Computed values

Compound & Case & Method & Remark & Result \\
\hline
a regular Si-O bond near the interface of SiO2 on the polar faces of GaN & 1.3 Å into the amorphous SiO2 from interface 1, the Ga face, (0001), of GaN against SiO2, total charge 0, reaction: among the atoms of Si-O + HCl, a step that breaks O-H and forms O-H & r²SCAN+rVV10 & one path at one site in one model; not checked against measurements & initial-state energy on the reaction path, measured from the bare neutral site and isolated HCl -1.58 eV; relative energy of the final state (zero: separated neutral site and HCl gas molecule) -1.78 eV \\
O vacancy near the interface of the (001) face of monoclinic HfO2 on amorphous SiO2 & 2.2 Å into the amorphous SiO2 from interface 1, total charge 0, reaction: among the atoms of Si-Si + HCl, a step that breaks Si-Si and Cl-H and forms Hf-Cl, Hf-O, Si-Cl, Si-O and Si-H & HISS & one path at one site in one model; not checked against measurements & initial-state energy on the reaction path, measured from the bare neutral site and isolated HCl -0.06 eV; relative energy of the final state (zero: separated neutral site and HCl gas molecule) -2.55 eV \\
O vacancy near the SiO2/strained-Si0.5Ge0.5(001) interface, strain set by Si & 0.9 Å into the Si0.5Ge0.5 from interface 1, total charge 0, reaction: Si-Si + HCl → Si-Cl + H-Si & RPBE & one path at one site in one model; not checked against measurements & initial-state energy on the reaction path, measured from the bare neutral site and isolated HCl 1.40 eV; transition-state energy relative to the isolated neutral site and gas-phase HCl 2.00 eV; relative energy of the final state (zero: separated neutral site and HCl gas molecule) 0.36 eV \\
regular Si-O bond near the interface of HfO2/SiO2 on Si0.75Ge0.25(001) strained to Si & 0.5 Å into the amorphous SiO2 from interface 1, the upper (001) face of Si0.75Ge0.25 against SiO2, total charge 0, reaction: Si-O + HCl → Si-Cl + H-O & r²SCAN+rVV10 & one path at one site in one model; not checked against measurements & initial-state energy on the reaction path, measured from the bare neutral site and isolated HCl 0.25 eV; transition-state energy relative to the isolated neutral site and gas-phase HCl 0.96 eV; relative energy of the final state (zero: separated neutral site and HCl gas molecule) 0.30 eV \\